monoclinic hafnium(IV) oxide, La atom occupying a Hf lattice site paired with a La atom occupying a Hf lattice site, charge -1, spin 1/2, about C1 symmetry by HSE06 (remark: this charge is never the stable one) → spin population summed over all Hf atoms -0.03 electrons, spin population summed over all La atoms 0.01 electrons, spin population summed over all O atoms 1.02 electrons